Calculated properties

- Co$_{3}$Sr$_{3}$Te$_{2}$O$_{12}$ (R3): r²SCAN+U ρ 5.98 g/cm³, energy relative to competing phases 59 meV atom⁻¹
- strontium iodide (SrI$_{2}$) (Fm$\bar{3}$m): GGA-PBE ρ 4.32 g/cm³, cohesive energy per atom 3.08 eV per atom [measured: SrI2 (Pbca): density = 4549 kg/m³ (298 K), cohesive energy = 234.3 kcal/mol (298 K)]
- KBa2Nb3O10 (Amm2): r²SCAN ρ 5.42 g/cm³, cohesive energy per atom 6.33 eV per atom
- MgMnSe2 (Pmma): r²SCAN ρ 4.86 g/cm³, energy relative to competing phases 31 meV atom⁻¹, cohesive energy per atom 3.67 eV per atom
- hafnium dihydride (HfH$_{2}$) (Pnma): r²SCAN ρ 11.80 g/cm³, energy relative to competing phases 169 meV atom⁻¹, cohesive energy per atom 4.04 eV per atom, electronic DOS g(E$_{F}$) 0.19 per eV per atom [measured: HfH2 (tetragonal, I4/mmm): density = 11.37 g/cm³ (298 K)]
- Ag$_{2}$CsI$_{3}$ (Cmcm): r²SCAN+rVV10 ρ 5.17 g/cm³, energy relative to competing phases -6 meV atom⁻¹, cohesive energy per atom 2.70 eV per atom
- magnesium thioaluminate (MgAl$_{2}$S$_{4}$) (R$\bar{3}$m): r²SCAN ρ 2.32 g/cm³, cohesive energy per atom 4.33 eV per atom
- FeOF (P31m): r²SCAN+rVV10 ρ 4.74 g/cm³, energy relative to competing phases 45 meV atom⁻¹, cohesive energy per atom 4.99 eV per atom [measured: FeOF (rutile, P42/mnm): density = 4.56 g/cm³ (X-ray density, X-ray cell)]
- In3(PO4)2 (I-43d): r²SCAN ρ 5.10 g/cm³, energy relative to competing phases -6 meV atom⁻¹, cohesive energy per atom 4.91 eV per atom [measured: In3(PO4)2 (cubic): density = 5.12 g/cm³ (calculated from X-ray cell)]
- KFe2TaSe4 (Cm): r²SCAN+rVV10 ρ 4.69 g/cm³, energy relative to competing phases 101 meV atom⁻¹, cohesive energy per atom 4.47 eV per atom
- CrB4 (P42/mnm): r²SCAN ρ 4.56 g/cm³, energy relative to competing phases 462 meV atom⁻¹, cohesive energy per atom 5.46 eV per atom, electronic DOS g(E$_{F}$) 0.27 per eV per atom [measured: CrB4 (orthorhombic, Pnnm): density = 4.25 g/cm³]
- RbCo$_{2}$O$_{6}$Te (R3): r²SCAN+rVV10 ρ 4.73 g/cm³, energy relative to competing phases 261 meV atom⁻¹, cohesive energy per atom 4.21 eV per atom
- LaZnSb2 (P4/nmm): r²SCAN+rVV10 ρ 7.12 g/cm³, energy relative to competing phases 66 meV atom⁻¹, cohesive energy per atom 3.64 eV per atom, electronic DOS g(E$_{F}$) 0.36 per eV per atom
- Mn$_{2}$NiSbO$_{6}$ (P1): r²SCAN+U ρ 5.87 g/cm³, energy relative to competing phases 39 meV atom⁻¹
- La2NiSb (Pnma): r²SCAN+rVV10 ρ 6.90 g/cm³, cohesive energy per atom 4.95 eV per atom
- Er$_{2}$Ba$_{3}$O$_{6}$ (Cmcm): HSE ρ 6.96 g/cm³, energy relative to competing phases 32 meV atom⁻¹
- As$_{2}$Te$_{2}$Se (R3m): r²SCAN+D4 ρ 6.08 g/cm³, energy relative to competing phases 48 meV atom⁻¹
- zinc-blende GaP (F-43m): GGA-PBE ρ 4.01 g/cm³, energy relative to competing phases -369 meV atom⁻¹, cohesive energy per atom 3.48 eV per atom [measured: density = 4.138 g/cm³ (cubic, 300 K), cohesive energy = 3.56 eV per atom (bulk 3D crystal)]
- MnZnK$_{2}$F$_{6}$ (Fm$\bar{3}$m): r²SCAN ρ 3.73 g/cm³, energy relative to competing phases 1 meV atom⁻¹, cohesive energy per atom 4.08 eV per atom
- Pt$_{3}$FeLiO$_{8}$ (R$\bar{3}$m): r²SCAN ρ 8.25 g/cm³, energy relative to competing phases 67 meV atom⁻¹, cohesive energy per atom 4.51 eV per atom
- TaOI$_{2}$ (C2/m): GGA-PBE ρ 5.95 g/cm³, energy relative to competing phases -14 meV atom⁻¹, cohesive energy per atom 4.79 eV per atom
- Ga$_{3}$OsGd (Pm$\bar{3}$m): r²SCAN ρ 10.49 g/cm³, energy relative to competing phases 11 meV atom⁻¹, cohesive energy per atom 4.65 eV per atom, electronic DOS g(E$_{F}$) 0.40 per eV per atom
- Al$_{3}$Cu$_{4}$Ni$_{2}$Mn$_{3}$ (P$\bar{3}$m1): r²SCAN ρ 6.80 g/cm³, energy relative to competing phases 26 meV atom⁻¹, cohesive energy per atom 4.09 eV per atom, electronic DOS g(E$_{F}$) 0.40 per eV per atom
- Ba$_{3}$Mg$_{2}$C$_{6}$O$_{16}$ (P$\bar{1}$): r²SCAN ρ 3.89 g/cm³, energy relative to competing phases 38 meV atom⁻¹, cohesive energy per atom 5.95 eV per atom
- GaBe$_{3}$AsTe$_{3}$ (R3m): r²SCAN+rVV10 ρ 5.13 g/cm³, energy relative to competing phases 9 meV atom⁻¹, cohesive energy per atom 3.60 eV per atom
- PbMg$_{4}$SrSb$_{2}$ (R$\bar{3}$m), non-spin-polarized: r²SCAN ρ 4.56 g/cm³, cohesive energy per atom 2.72 eV per atom
- sodium perrhenate (NaReO$_{4}$) (I$\bar{4}$): optB86b-vdW ρ 2.28 g/cm³, energy relative to competing phases 102 meV atom⁻¹ [measured: NaReO4 (I41/a): density = 5.39 g/cm³ (298 K)]
- TlCo3O6 (C2/m): r²SCAN+U ρ 7.16 g/cm³, energy relative to competing phases 44 meV atom⁻¹
- GeH3AsO6 (P63): r²SCAN+rVV10 ρ 4.22 g/cm³, energy relative to competing phases 32 meV atom⁻¹, cohesive energy per atom 4.18 eV per atom
- Sm$_{2}$O$_{2}$Te (I4/mmm): GGA-PBE ρ 7.37 g/cm³, energy relative to competing phases -132 meV atom⁻¹
- LuSrO$_{2}$Br (Cmcm): GGA-PBE ρ 5.72 g/cm³, energy relative to competing phases 165 meV atom⁻¹, cohesive energy per atom 5.49 eV per atom
- FeNaRbO$_{3}$ (Cmcm): r²SCAN+U ρ 4.08 g/cm³, energy relative to competing phases 28 meV atom⁻¹